First-principles data

* B for Si in the film (site 1, with 1 Ti, 3 Ge and 1 Si as neighbours) at a contact of amorphous Ti0.50(Si,Ge)0.50 on Si0.5Ge0.5, sample 18: r²SCAN dopant-induced volume change -11.0 Å^3, energy change remaining after removal of the dopant 0.00059 eV, magnitude of the irreversible volume change left after dopant removal 0.13 Å^3
* In-on-Si defect in atomic layer 3 (site 1, next to 4 Si atoms) of the Si/amorphous Pt<sub>0.50</sub>Si<sub>0.50</sub> junction, sample 3: r²SCAN dopant-induced volume change 6.62 Å^3, energy change remaining after removal of the dopant 0.0028 eV, magnitude of the irreversible volume change left after dopant removal 0.33 Å^3
* As-on-Si defect in atomic layer 2 (site 1, next to 4 Si atoms) of the Si/amorphous Ti<sub>0.50</sub>Si<sub>0.50</sub> junction, sample 17: r²SCAN dopant-induced volume change 3.24 Å^3, energy change remaining after removal of the dopant 0.00028 eV, magnitude of the irreversible volume change left after dopant removal 0.18 Å^3
* sample 9 of the contact of amorphous Ti<sub>0.50</sub>(Si,Ge)0.50 on Si<sub>0.5</sub>Ge<sub>0.5</sub> with Ge replaced by P at plane 5, site 3 (3 Ge and 1 Si neighbours): r²SCAN dopant-induced volume change 0.692 Å^3, energy change remaining after removal of the dopant 0.00047 eV, magnitude of the irreversible volume change left after dopant removal 0.84 Å^3